r²SCAN+SOC gives Ga2PSb (P3m1) (-0.5% uniaxial strain along [1-100]) a density of states within about 0.2 eV of the Fermi level of 0.022 states/eV per atom.